r2SCAN+rVV10 with PBEsol's Born charges and ε∞ run on periodic (110) heterostructure of rutile-structured TiO2 and GeO2, 1 and 1 cation planes in turn, stress-free, space group Pmmm, the ideal rutile cell's axes a ≤ b, single domain at 0 K and fixed strain (remark: this method missed its lab check; functionals disagree on whether it's polar; undoped rutile TiO2 comes out much too soft) finished: smallest eigenvalue of the static dielectric tensor = 27.4, second-largest principal static dielectric constant = 50.1, largest principal zero-frequency dielectric constant = 304
r2SCAN on r2SCAN+rVV10 geometries run on GeS2 with an amorphous structure, reaction S-S + HF → S-F + H-S of one molecule with one S-S bond, at one 2.02 Å bond picked for a low product and as typical, with the attacked S bonded to 1 S and 1 Ge, and the leaving S to 1 S and 1 Ge at an angle of 105° to the bond (remark: barely checked against measurements; a learned potential made the glass; probably about 0.2 eV too low, to judge by coupled cluster on molecules) finished: transition state energy E_TS (referenced to the free gas and pristine glass) = 2.47 eV, barrier to reaction from the molecule's energetically most favourable state beside the bond = 2.71 eV
HSE06 on r2SCAN+rVV10 geometries run on B-substituted wurtzite Al0.75Sc0.25N (8.33% cation-site substitution), (0001) layer biaxially strained by -2%, one Al32Sc12B4N48 quasirandom cell, no configurational averaging (remark: this method missed its lab check) finished: computed band gap (counting any defect levels) = 3.56 eV
PBEsol on r2SCAN geometries run on amorphous LaAlO3 with one added Zn atom, mean of per-cell minimum-energy sites (remark: not checked against measurements; a learned potential made the glass) finished: (+2/0) thermodynamic transition level above the valence band edge = 2.64 eV
r2SCAN+rVV10 run on CuCl2 (001) surface, reaction Cu* + N2H4(g) → Cu(N2H4)* at a top Cu atom (originally bonded to 4 Cl), in-plane supercell area: 1.67 nm2 (remark: not checked against measurements; a lower magnetic state may exist; a state may be metastable) finished: reaction energy of ligand uptake = -0.50 eV
r2SCAN meta-GGA run on In-Ga-Zn oxide (amorphous, 1:3:2 metal atomic ratio), In atom (bonded to 4 O; 2.52 Å from the defect) at interstitial H (charge -1; as H on metal; nearest metals Ga at 1.5 Å, Zn at 2.5 Å, In at 2.5 Å, Ga at 3.0 Å and Zn at 3.4 Å) (remark: not checked against measurements; a learned potential made the glass; usually not the lowest form at this charge; without the cell's charged background, about 0.2 eV higher per unit of positive charge; with the core hole its sign may differ) finished: initial-state In 1s binding energy relative to the average for indium in the defect-free film = -0.42 eV, initial-state contribution to the In 1s binding energy shift, referenced to the same atom with no defect present = -0.34 eV
RPBE//rev-vdW-DF2 run on MoO(NH3)Cl* on the Mo/N-terminated β-Mo2N(001) surface (remark: the same calculation in rev-vdW-DF2 missed its lab check) finished: reaction energy of formation from solid molybdenum and the gases HCl, NH3, H2O and H2 = -2.35 eV
ωB97M-V/SMD//B3LYP-D4 run on fifth transition state in the aqueous cleavage of the Ge-O bond of Ge(OH)F2-OGe(OH)3 (a cluster model of GeO2) by HF, 3 further explicit waters, etchant at 1 mol/L, associative path; at this point: Ge-O breaks finished: Ge-O WBO (bond to leaving group) = 0.09, IAO net charge q(Ge) of the central atom = 1.84 e, IAO charge on the leaving O = -0.83 e